| formula | symmetry | system | method | remark | result |
|---|---|---|---|---|---|
| 4H-silicon carbide | - | substitutional Cr impurity at the Si site, lowest-energy configuration for each charge state | HSE06 | a charge isn't stable at this strain; not checked against measurements | change in defect formation energy at +2% biaxial strain in the (001) plane for charge state +1, with the Fermi level at the VBM 11 meV; formation energy at +1% strain under [100] uniaxial stress relative to the unstrained crystal, charge state +1, energetically most favourable orientation, Fermi level at the valence band maximum 16 meV |
| α-cristobalite SiO2(101) surface with 4.9 single silanol groups per nm² | - | C atom (in a molecule with no bond to the surface; bonded to 2 H and 2 C; C-C 1.53 Å) of intact adsorbed BuPO3H2, surface concentration Γ = 0.61 nm⁻² | r²SCAN ΔSCF on r²SCAN+rVV10 geometries | its lab check passed, but had no case like this | C 1s BE (vs. E_vac of the adsorbate-free surface, one-point calibration to experiment) 290.67 eV |
| Zn2SnO4 | P4122 | Al on Zn's site, on the 4a site with 6 O neighbours at a mean 2.13 Å | r2SCAN | - | r_min(Al–O), charge state q = +1 1.90 Å; magnitude of the Al displacement from its lattice site for defect charge +1 0.08 Å |
| cubic indium oxide | - | substitutional Ca impurity at the In site, charge 0, spin 1/2, on the In site with 6 O at a mean 2.18 Å, about C1 symmetry, nucleus: In with 6 O at 2.13 to 2.29 Å, 4.83 Å from the atom with the most spin | HSE06 | a lower, rearranged state exists; the isotropic part lacks core polarization | isotropic hyperfine coupling constant a_iso for ¹¹⁵In -46.7 MHz; ¹¹⁵In dipolar hyperfine coupling T (A∥ = A_iso + 2T) 1.24 MHz |